PBEsol predicts that the band of the O-H stretch of OH bonded to Hf (the highest in wavenumber of 3 such; one mode per cell) at the reacting site before the step Hf-O-H* + Ti(OMe)4 → Hf-O-Ti(OMe)3* + MeOH (earlier: HfCl4 binds at O-H and loses Cl as HCl, then H2O replaces the grafted group's Cl with OH, releasing HCl (three times)) on α-cristobalite SiO$_2$(101) with a single-silanol density of 4.9 nm⁻² (1.6 nm² cell) (remark: such values missed their lab check in r2SCAN+rVV10) has a harmonic wavenumber of 3828 cm^-1.

RPBE at r²SCAN's lattice predicts that the ($\mathrm{B_{Mg}}$ + $\mathrm{Sc_{Mg}}$) complex in B1 MgO (charge +2, Cs symmetry, local vibrational mode: the 3rd highest of 4, mostly of atoms other than the defect's B) (remark: its lab check passed, but had no case like this) has a harmonic wavenumber of 839 cm^-1.

PBEsol predicts that the band of the skeletal bend at N bonded to two C and two Ir (mixed with the antisymmetric Ir-N stretch of N bonded to two C and two Ir; skeletal bend at Ir bonded to 9 Ir and N; the 2nd highest in wavenumber of 3 such; one mode per cell) at the reacting site before the step NMe2* + H* → HNMe2 (earlier: HNMe2 dissociates at a bond to H) on bare Ir(111) (1.0 nm² cell) (remark: such values missed their lab check in r2SCAN+rVV10) has a harmonic wavenumber of 436 cm^-1.

rev-vdW-DF2 predicts that the band of the rock of NH2 bonded to Mo and N (mixed with the twist of NH2 bonded to Mo and N; bend of NH bonded to two Mo and N; one mode per cell) at the reacting site after the step N2H4 → NHNH2* + H* (N2H4 dissociates at a bond to H) on Mo(110) covered by half a monolayer of O in 3-fold hollow sites with (2×1) periodicity (1.1 nm² cell) (remark: such values missed their lab check in r2SCAN+rVV10; the product may have lower forms) has a harmonic wavenumber of 630 cm^-1.

HSE06 at r²SCAN's lattice gives the ($\mathrm{C_{O}}$ + $\mathrm{Ga_{Zr}}$) complex in monoclinic ZrO$_2$ (P2$_1$/c, #14) (charge +1, at a 3-fold site of O, C1 symmetry, local vibrational mode: the 2nd highest of 2, an asymmetric O-C-O stretch) (remark: its lab check passed, but had no case like this; the structure may be metastable in r2SCAN) a harmonic wavenumber of 941 cm^-1.

PBEsol gives the band of the antisymmetric N-H stretch of hydrogen-bonded NH2 bonded to Si (6 modes per cell) at the reacting site before the step N-H* + HfCl4 → N-HfCl3* + HCl on β-Si$_3$N$_4$(10-10) functionalized with NH$_2$ at 4.5/nm² and NH at 4.5/nm² (1.3 nm² cell) (remark: such values missed their lab check in r2SCAN+rVV10) an intensity-weighted band center in the harmonic approximation of 3439 cm^-1.

PBEsol at r²SCAN's lattice gives the ($\mathrm{B_{Ga}}$ + $\mathrm{N_{i}}$) complex in wurtzite GaN (charge -1, Cs symmetry, local vibrational mode: the 2nd highest of 10, shared by the defect's N and B) a harmonic wavenumber of 894 cm^-1.

r2SCAN gives the ($\mathrm{N_{O}}$ + $\mathrm{Sr_{Hf}}$) complex in ordered Hf$_{0.5}$Zr$_{0.5}$O$_2$ (Pc, #7) (polar orthorhombic phase, Hf and Zr in alternate (001) planes, charge +2, at a 3-fold site of O, C1 symmetry, local vibrational mode: the 2nd highest of 2, an asymmetric O-N-O stretch) (remark: its lab check passed, but had no case like this) a harmonic wavenumber of 995 cm^-1 and a ν̃_harm (¹⁴N → ¹⁵N at the defect's N) of 975 cm^-1.